Within r²SCAN, a Ga atom (bonded to 4 O; 3.96 Å from the defect) at an O vacancy (charge 0; the missing O was bonded to 1 In and 2 Zn; nearest metals Zn at 1.4 Å, In at 1.7 Å, Zn at 1.8 Å, In at 3.2 Å and Zn at 3.5 Å) in InGaZnO$_{4}$ (amorphous, quench rate = 270 K/ps) (remark: not checked against measurements; a learned potential made the glass; the structure isn't a minimum in HSE06; with the core hole its sign may differ) is found to have an initial-state Ga 1s core-level binding energy shift relative to the Ga average in the defect-free film of 0.20 eV and an initial-state Ga 1s core-level binding energy shift relative to the same atom in the defect-free structure of -0.03 eV. the reaction Ti(CH3CH(CH3)O)2* → Ti(CH3CH(CH3)O)(CH3C(CH3)O)* + H* on Si-terminated C54-TiSi2(111) was studied in r2SCAN+rVV10//rev-vdW-DF2 (remark: the same calculation in rev-vdW-DF2 missed its lab check; the barrier may be too low, as DFT didn't follow the whole path), where its E$_{TS}$ − E$_{IS}$, with the adsorbed reactant as initial state equals 1.24 eV. Within ωB97M-V/SMD//B3LYP-D4, wet-chemical oxidation of the Ge–Ge bond in the germanium model GeH$_{2}$(GeH$_{3}$)-GeH$_{3}$ with aqueous H$_{2}$SO$_{5}$ as the oxidant (extra explicit H2O: 3, etchant: 1 M and preassociated, oxidation: single-step) (remark: this method missed its lab check; B3LYP-D4 and ωB97M-V disagree, so the saddle may be misplaced; probably too high, as this functional overestimates saddles with a long O-O bond; ωB97M-V's barriers for Ge and SiGe are far above those from measured etch rates) is found to have a ΔG‡ at 25 °C (maximum rise in G from the reactants or any prior minimum) of 146.9 kJ mol⁻¹ and a log10 of the reaction rate per bond in 1/s from the Eyring equation at 25 °C with the preassociated etchant complex at 1 M of -12.9. A nitrogen–vacancy defect pair ($\mathrm{N_{O}}$–$\mathrm{V_{Al}}$) in theta-Al$_{2}$O$_{3}$ (minimum-energy configuration at every charge state) was studied in r²SCAN (remark: the supercell may bias an open shell's anisotropy; not checked against measurements), where its sensitivity of the defect formation energy to biaxial tensile strain in the (001) plane, charge state -2, electron chemical potential at the VBM equals 137 meV/% and its strain sensitivity of the charged-state formation energy at the VBM, q = -2, uniaxial tensile stress along [100], signed per unit tensile strain equals -45 meV/%. Within rev-vdW-DF2, *SiH$_{2}$Br → *SiHBr + *H on t-MoSi$_{2}$(112) (tetragonal phase, Si-terminated) (remark: not checked against measurements) is found to have a reaction energy for separately adsorbed reactants and products of -0.36 eV. the aqueous conversion of [Cu(C10H12N2O8)(H2O)]³⁻ (distorted trigonal bipyramidal, singlet, ligand bound by 2 amine N and 2 carboxyl O) to [Cu(C10H12N2O8)]³⁻ (trigonal bipyramidal, singlet, ligand bound by 2 amine N and 3 carboxyl O) (balanced by liquid water; ligand, in any protonation state: ethylenediaminetetraacetate) was studied in LC-ωPBE-D3(BJ)/SMD//B3LYP-D4 with no outer waters (remark: not checked against measurements), where its ΔG⦵ at 25 °C equals -11.1 kJ mol⁻¹. the aqueous half-reaction [Cu(CH4N2S)(H2O)5]²⁺ + e⁻ ⇌ [Cu(CH4N2S)(H2O)3]⁺ + 2 H2O (ligand, in any protonation state: thiourea) was studied in PBE0-D3(BJ)/SMD//B3LYP-D4 with no outer waters and a literature proton hydration energy (remark: the same calculation in ωB97M-V/SMD missed its lab check; the method's mean absolute error on like measurements is 0.38 V; a structure keeps a stray imaginary mode), where its standard potential E° vs. SHE equals 0.84 V. Within BEEF-vdW on rescaled rev-vdW-DF2 geometries, Ag substituting for one Rh atom in the first layer of the Rh(110) surface (remark: the same calculation in rev-vdW-DF2 missed its lab check on pure metals) is found to have an Ag_Rh defect formation energy with chemical potentials from solid Ag and solid Rh of -0.29 eV and an energy change on moving the impurity to this site from an equivalent site 5.2 Å below the surface of -1.37 eV. the 180° domain wall on (100) in tetragonal Pb0.833Ca0.167TiO3 (one random arrangement of 180 sites) was studied in HSE06 on r2SCAN+rVV10 geometries (remark: not checked against measurements; may not be converged with the cell's length), where its average activation energy per unit wall area for moving a flat domain wall by one step equals 206 mJ/m². wurtzite AlN with 4.17% Y on the cation sublattice (fully relaxed, one Al$_{46}$Y$_{2}$N$_{48}$ SQS, uniform switching through the layered hexagonal (P6_3/mmc) structure) was studied in r2SCAN+rVV10 (remark: this method missed its lab check; real films switch at far lower fields), where its ideal coercive field from the steepest point of the switching energy profile, forward equals 30.4 MV/cm and its intrinsic coercive field for backward switching, from the steepest slope of the energy path equals 30.4 MV/cm. An O atom (neighbours Ga at 1.86 Å (which has 4 O), Ga at 1.91 Å (3 O), In at 2.13 Å (5 O); 2.87 Å from the defect) at an O vacancy (charge +1; the missing O was bonded to 2 Ga and 1 Zn; nearest metals Ga at 1.8 Å, Zn at 2.0 Å, In at 2.5 Å, Ga at 3.0 Å and Zn at 3.2 Å) in amorphous oxide with a metal composition of In:Ga:Zn = 2:3:1 was studied in HSE06 on r2SCAN geometries (remark: a learned potential made the glass; it may ionize in a larger cell; this form is never the stable one in HSE06), where its spin-up minus spin-down s-electron count in the atomic PAW sphere equals 0.011 electrons and its p-electron spin moment of the atom within its PAW sphere equals 0.041 electrons. Within r2SCAN ΔSCF on r2SCAN+rVV10 geometries, a surface Ir atom (bonded to 9 Ir, and to Cl of the adsorbate; 1.2 Å below the adsorbate-free surface's top heavy atom; one of 3 alike) beside reacted SiMeCl3 (split into CH3Cl2Si (on Ir and O) and Cl (on Ir)) on p(2×2)-O/Ir(111) (0.25 ML, fcc hollow) (surface concentration Γ = 0.98 nm⁻²) (remark: its lab check passed, but had no case like this; other products may be lower) is found to have a binding energy of the Ir 4f7/2 photoemission line (zero at the Fermi level, calibrated using one measured line) of 60.43 eV, an iridium 4f7/2 core-electron binding energy shift (ΔCEBE) from the same level in the substrate of -0.38 eV, an initial-state contribution to the substrate-referenced iridium 4f7/2 binding-energy shift of -0.41 eV and a final-state contribution to the Ir 4f7/2 core-level shift relative to the substrate peak of 0.03 eV. The reaction Al* + pyridine(g) → Al(py)* (py = pyridine) at a top Al atom (originally bonded to 5 F) on α-AlF$_{3}$(11-20) surface (in-plane supercell area: 1.39 nm2) was studied in ωB97M-V//r2SCAN+rVV10 (remark: not checked against measurements), where its energy change on ligand uptake equals -2.05 eV. Within HSE06, arsenic incorporated on the yttrium sublattice ($\mathrm{As_{Y}}$) in cubic Y$_{2}$O$_{3}$ (Ia-3, No. 206) (site 8a, first shell 6 × O at 2.28 Å on average, μ$_{i}$ = μ$_{i}$(elemental)) (remark: a hybrid suits this metal reservoir poorly; not checked against measurements) is found to have an energy of defect formation with the Fermi level at the gap centre of 7.51 eV, an equilibrium charge state for a mid-gap Fermi level of 0.00 e, a ΔE$_{f}$(q = +2) with the Fermi energy at the VBM of 2.60 eV, a ΔE$_{f}$(q = 0) with the Fermi energy at the VBM of 7.51 eV and a ΔE$_{f}$(q = -2) with the Fermi energy at the VBM of 16.39 eV. Within ωB97X-D3(BJ), the gas-phase reaction Mo(cyclo[CH2CHCHCHCHCHCH])(CO)2 + C6H5OH → MoH(cyclo[CH2CHCHCHCHCHCH])(OC6H5)(CO)2 (second reactant: a molecular model of a phenolic hydroxyl; surface modeled: an oxidised carbon mask, or a resist) is found to have a net charge on the Mo atom in reactant 1 by Hirshfeld partitioning of 0.37 e, a d(H–O) of the reacting bond in the second reactant of 0.96 Å and a Mayer bond index for the H-O bond that reacts in the second reactant of 0.96. Within HSE06 on r2SCAN geometries, an O atom (bonded to 2 In and 1 Zn; to 1 In, 1 Ga and 1 Zn without the defect; 2.67 Å from the defect) at an O vacancy holding two H (charge 0; as two H on metals; the missing O was bonded to 1 Ga and 3 Zn; nearest metals Zn at 2.0 Å, Zn at 2.1 Å, Ga at 2.6 Å, Zn at 2.8 Å and Zn at 3.3 Å) in amorphous oxide with a metal composition of In:Ga:Zn = 1:3:6 (remark: such values missed their lab check; a learned potential made the glass) is found to have a nuclear quadrupole coupling constant C_Q of ¹⁷O of 4.41 MHz.